Simulation summary

Compound & Theory & Remark & Single-crystal cleavage work parallel to the boundary planes [J m⁻²] \\
\hline
Σ9 (114)[1-10] symmetric tilt grain boundary in diamond-cubic Ge & DFT (r2SCAN) & not checked against measurements & 2.64 \\